[HSE06 (partly with r2SCAN force constants) + T-matrix and Boltzmann transport] wurtzite InN (P63mc), W on In's site, charge +3, no free-carrier scattering, 1e20 defects/cm³ (remark: the same calculation in r2SCAN missed its lab check on dopants that give free carriers; from a small supercell, whose images affect the defect strongly): average inverse relaxation time for phonon-defect scattering at 0.5 THz (mass term only) = 0.0067 ns⁻¹, average inverse relaxation time for phonon-defect scattering at 1 THz (mass term only) = 0.12 ns⁻¹, average inverse relaxation time for phonon-defect scattering at 1.5 THz (mass term only) = 0.82 ns⁻¹, average inverse relaxation time for phonon-defect scattering at 2 THz (mass term only) = 4.3 ns⁻¹, average inverse relaxation time for phonon-defect scattering at 3 THz (mass term only) = 22 ns⁻¹, average inverse relaxation time for phonon-defect scattering at 4 THz (mass term only) = 15 ns⁻¹
[RPBE//r2SCAN+rVV10] clean AlN(0001)-(2×2) with Al adatoms, reaction HCl(g) → Cl* + H* (dissociative adsorption; Cl goes to the Al rest atom and H to the Al adatom) at an adatom and the nearest rest atom (bare Al and bare Al), surface supercell of 1.00 nm² (remark: not checked against measurements): energy of the product relative to the separated reactants = -2.26 eV
[r2SCAN on HSE06 geometries] wurtzite GaN (P63mc), Mg on Ga's site next to Mg on Ga's site, charge -1, spin 1/2, about Cs symmetry, nucleus: Ga with 4 N at 1.93 to 1.96 Å, 4.96 Å from the atom with the most spin, mean of 2 alike: ⁶⁹Ga quadrupolar coupling constant CQ = -5.72 MHz, Voronoi spin population of the atom = 0.001 electrons
[ωB97M-V with measured sublimation enthalpies] reaction WH2Cp2(g) + 4 H2(g) → W(s) + 5 C2H4(g) (remark: this method missed its lab check): change in enthalpy on reaction, ΔH, at 298 K = -0.44 eV
[r2SCAN+rVV10] chlorine-modified α-Al2O3(1-102) (1.6 O/nm² of the bare surface replaced, each by 2 Cl), cell area 1.22 nm² (remark: a rebuilt layer, which a real surface needn't reach): number of back bonds broken in the simulation cell = 3
[r2SCAN+rVV10] single titanium atom on the (100) face of gold (remark: this method missed its lab check on barriers; the adatom is metastable, as it's lower once it enters or rearranges the surface; functionals disagree on its spin): surface migration energy by the hopping mechanism, easiest direction = 1.076 eV, exchange-mechanism migration barrier of the adatom at the surface = 0.146 eV
[r2SCAN] ordered Hf0.5Zr0.5O2 (Pc), gallium-vacancy pair (Ga_Hf–V_O), at an O site coordinated by 2 Hf and 1 Zr (mean distance 2.11 Å), magnetic moment 1 μB in charge state 0 and 0 μB in charge state -1 (remark: one charge is never the lowest (negative U); such values missed their lab check): E_rel (q = 0, from the q = -1 geometry) = 1.60 eV, E_rel (q = -1, from the q = 0 geometry) = 1.48 eV
[r2SCAN+rVV10] a single Cu adatom on Nb(100): nearest-neighbour distance to Nb at the saddle point for the most facile hop = 2.56 angstrom, saddle-point height over the outermost atom of the clean surface, lowest-energy hopping path = 2.12 angstrom, QTAIM (Bader) charge at the saddle point of the lowest-barrier hop = -0.52 e, unsigned Hirshfeld spin moment of the adatom in the transition state for the easiest hop = 0.00 Bohr magnetons
[r2SCAN] iridium monosilicide (IrSi) (Pnma), Zn_i diffusion, lattice parameters b < a < c: QTAIM charge of Zn in the ground-state configuration = 0.27 e, Zn magnetic moment in the lowest-energy configuration = 0 Bohr magnetons, relaxation volume in the lowest-energy state = 14.5 Å3, closest Zn-Si contact in the lowest-energy structure = 2.27 angstrom, closest Zn-Ir contact in the lowest-energy structure = 2.49 angstrom
[ωB97X-D3(BJ)] reaction of Ta(CH3O)3(NH2)2 with NH3 to form Ta(CH3O)2(NH2)3 and CH3OH in the gas phase: d(Ta-O) for the reacting bond of reactant 1 = 1.90 angstrom, Mayer bond order (MBO) of the reactive Ta–O bond in the first reactant = 1.07, Hirshfeld charge q_Ta in reactant 1 = 0.80 e, reacting H-N bond distance in reactant 2 = 1.01 angstrom, MBO(H–N) for the reacting bond in the second reactant = 1.00
[a mean-field microkinetic model on optB88-vdW//rev-vdW-DF2 (worse than guessing on published processes)] thermal (plasma-free) ALD of Pt on Pt(111), Pt(CH3)2(CO)2 + O2 chemistry, doses: 10 Pa for 2 s then 100 Pa for 10 s, with 5 s purges (remark: this model missed its lab check; the model has no sink for the precursor's carbon, so any that stays limits growth; saturation is unsure, as dense layers rebuild the surface; self-limited growth): net Pt GPC at 300 °C = 6.4 atoms/nm², net Pt GPC at 400 °C = 5.3 atoms/nm²
[r2SCAN] amorphous In-Ga-Zn oxide (In:Ga:Zn = 2:3:1), In atom (bonded to 5 O; 3.18 Å from the defect) at interstitial H (charge -1; as H on metal; nearest metals In at 1.8 Å, In at 2.1 Å, Ga at 2.7 Å, Ga at 2.8 Å and In at 3.2 Å) (remark: such values missed their lab check, which had only other elements; a learned potential made the glass; the structure isn't a minimum in HSE06; usually not the lowest form at this charge; includes a lasting rearrangement of the glass): indium-115 quadrupolar coupling C_Q = 256 MHz, ηQ = 0.67
[HSE06 on r2SCAN geometries] additional ruthenium atom in the amorphous MgAl2O4 matrix, charge q = +2, EF − E_VBM = Eg/2, mean of the per-cell minimum-energy sites (remark: not checked against measurements; a learned potential made the glass): solution energy relative to an isolated Ru atom = -2.21 eV
[ωB97M-V//ωB97X-D3(BJ)] gas-phase dissociative electron attachment e⁻ + Pt(CO)3(CNMe) → Pt(CO)3 + CNMe⁻ (as loosely held pieces), CNMe: methyl isocyanide (remark: not checked against measurements): thermodynamic threshold (T = 0 K) = 1.02 eV
[r2SCAN] m-zirconia, technetium-on-zirconium substitution (Tc_Zr), spin magnetic moments of 0 and 1 μB in charge states +3 and +2, respectively (remark: such values missed their lab check): spectral width of the emission at T = 0 K (e⁻ capture, initial q = +3) = 0.50 eV
[PBEsol ΔSCF on r2SCAN+rVV10 geometries] sphalerite-type ZnS(110) with one H2S for each top-layer Zn, one third of them dissociated into SH and H, C atom (in C2H5Zn; bonded to 3 H and C) of the adsorbed product of the step S-H* + ZnEt2 → S-ZnEt* + C2H6, θ = 0.82 nm⁻² (remark: not checked against measurements; the surface is metastable, as it has a lower form; the product may have lower forms): C 1s chemical shift with respect to C bonded to 3 H and C in diethylzinc vapor = -1.58 eV
[rev-vdW-DF2] bare α-quartz SiO2(0001), closed by siloxane bridges, band of the rock of CH3 bonded to N (the 2nd highest in wavenumber of 4 such; one mode per cell) at the reacting site after the step SiMe3(NMe2) → SiMe3* + NMe2*, 1.4 nm² cell (remark: such values missed their lab check in r2SCAN+rVV10; the product may have lower forms): harmonic frequency = 1126 cm⁻¹
[r2SCAN+rVV10] otherwise H-covered Si0.75Ge0.25(001)-2×1, strained to the lattice of Si (−1.0%), reaction Cl* + H* → HCl(g) (recombinative desorption) at neighbouring atoms of two dimers in one row (Si-Cl and Ge-H), 2.36 nm² cell (remark: one random arrangement of the alloy): zero-point energy correction to the reaction energy to the separated products = -0.07 eV
[HSE06-D3(BJ)//r2SCAN+rVV10] Si(100)-2×1 slab with the dangling bond of every dimer atom saturated by one H, reaction Si-H* + InCl3 → Si-InCl2* + HCl (ligand exchange on a hydrogen-ended surface), simulation cell of area 1.18 nm² (remark: not checked against measurements; other bonds change too): E(separated products) − E(separated reactants) = -0.23 eV, ΔE (separated reactants → adsorbed products, before desorption) = -0.65 eV, volatile by-product desorption energy = 0.42 eV
[HSE06] wurtzite ZnO (P63mc), Li on Zn's site next to S on O's site, charge 0, spin 1/2, about Cs symmetry, nucleus: Zn with 3 O at 1.94 to 1.95 Å and 1 S at 2.28 Å, 2.28 Å from the atom with the most spin, mean of 2 alike (remark: this charge is never the stable one; the isotropic part lacks core polarization): smallest-magnitude principal value of the ⁶⁷Zn hyperfine tensor = -11.2 MHz, ⁶⁷Zn HFC tensor eigenvalue of intermediate magnitude = -13.0 MHz, principal component of A(⁶⁷Zn) with the largest absolute value = -17.1 MHz
[G0W0@ωB97X-D3(BJ)//ωB97X-D3(BJ)] gaseous La(CF3)2, name: bis(trifluoromethyl)lanthanum (remark: not checked against measurements): electron binding energy of occupied level 7, numbered downward from the highest with degenerate levels taken together = 16.2 eV, electron binding energy of occupied level 8, numbered downward from the highest with degenerate levels taken together = 18.1 eV, electron binding energy of occupied level 9, numbered downward from the highest with degenerate levels taken together = 18.7 eV, electron binding energy of occupied level 10, numbered downward from the highest with degenerate levels taken together = 19.4 eV, electron binding energy of occupied level 11, numbered downward from the highest with degenerate levels taken together = 22.6 eV, electron binding energy of occupied level 12, numbered downward from the highest with degenerate levels taken together = 25.9 eV
[r2SCAN with semicore states] amorphous indium-gallium oxide (1:2 In:Ga), O atom (bonded to 2 In and 2 Ga at 1.95 to 2.39 Å), quenched structure 3, no defects (remark: such values missed their lab check; a learned potential made the glass): oxygen-17 quadrupolar coupling C_Q = -2.49 MHz
[RPBE//rev-vdW-DF2] the reaction SiCl3CH2CHCH2* → SiCl2CH2CHCH2* + Cl* on Ni/Si-terminated NiSi(010) (axes b < a < c) (remark: not checked against measurements): ΔE_rxn (species adsorbed separately) = -0.73 eV
[r2SCAN+rVV10//rev-vdW-DF2] TiF4 + H → TiF3 + HF reaction with all species adsorbed on Si/Ti-terminated Ti5Si3(0001) (remark: this method puts whole depositions too far uphill; run without spin, with rev-vdW-DF2's change with spin added; the program warned about an electronic state): ΔE_rxn (species adsorbed separately) = 2.27 eV
[LDA] Ni at the Σ5(001) twist GB in fcc Rh, on Rh sites, solute coverage 1.38 atoms/nm² (remark: the functionals differ on the solute's moment): nickel solute magnetic moment = 0.00 Bohr magnetons
[r2SCAN] ordered In0.25Al0.75P (P-43m), nitrogen at an interstitial site (N_i), atomically ordered alloy: r_min(N–P), charge state q = +2 = 1.66 angstrom, r_min(N–P), charge state q = +1 = 1.75 angstrom, r_min(N–P), charge state q = 0 = 1.67 angstrom, r_min(N–P), charge state q = -1 = 1.72 angstrom
[RPBE//r2SCAN+rVV10] otherwise H-passivated Ge(111) surface, reaction CH3* + H* → CH4(g) (recombinative desorption) at two neighbouring top atoms (Ge-CH3 and Sn-H), surface supercell of 1.25 nm² (remark: r2SCAN+rVV10 missed its lab check on barriers): ΔE‡ = 2.06 eV, Eb,rev referenced to the adsorbed products = 1.85 eV
[HSE06 on r2SCAN geometries] amorphous indium-gallium oxide (1:1 In:Ga), O atom (neighbours Ga at 2.01 Å (which has 4 O), In at 2.17 Å (5 O), In at 2.19 Å (6 O), In at 2.22 Å (5 O); 1.63 Å from the defect) at an O vacancy (charge +2; the missing O was bonded to 4 In; nearest metals In at 2.1 Å, In at 2.2 Å, In at 2.2 Å, In at 2.2 Å and Ga at 3.4 Å) (remark: such values missed their lab check; a learned potential made the glass): oxygen-17 quadrupolar coupling C_Q = 2.21 MHz, ηQ = 0.35
[r2SCAN+rVV10] α-AlF3(01-12) at its fivefold site, ligand transfer F* + Zn(C2H5)2 → C2H5* + ZnF(C2H5), which hands C2H5 to a top Al atom (originally bonded to 5 F), 1.92 nm² cell (remark: the product has a lower form): length of the newly formed C-Al bond in the product = 1.96 angstrom
[HISS] Al vacancy near the interface of SiO2 on the polar faces of Al0.25Ga0.75N, 5.9 Å into the Al0.25Ga0.75N from interface 1, the metal face, (0001), of Al0.25Ga0.75N against SiO2, at a site bonded to 4 N, Fermi level at the VBM of Al0.25Ga0.75N, against fcc Al (remark: one site in one model; the defect moves or rebonds away from this site; not converged with the cell's size; a hybrid's energy for a metal is a doubtful reference; not checked against measurements): formation energy of the defect with charge q = +2 = 7.36 eV
[RPBE] diffusion of the interstitial F along the coincidence interface of tetragonal MoSi2(110) with Ta-terminated WC-type TaN(0001), 4:9 supercell match, relative rotation 0.1°, with the strain (2.8% and 2.5%) applied to TaN (remark: the same calculation in r2SCAN missed its lab check; an idealized interface): migration activation energy Ea,m parallel to [-111] = 2.14 eV, in-plane migration barrier perpendicular to [-111] = 2.14 eV, minimum migration barrier over directions, relative to the bulk value = 1.85 eV, migration barrier in the easiest direction minus the bulk's, plus the segregation energy = -1.80 eV
[HSE06 on r2SCAN geometries] amorphous indium-zinc oxide (1:3 In:Zn), O atom (bonded to 1 In and 3 Zn; 3.24 Å from the defect) at an O vacancy (charge 0; the missing O was bonded to 4 Zn; nearest metals Zn at 1.6 Å, Zn at 1.8 Å, Zn at 1.9 Å, Zn at 2.1 Å and Zn at 3.5 Å) (remark: such values missed their lab check; a learned potential made the glass): oxygen-17 quadrupolar coupling C_Q = 2.70 MHz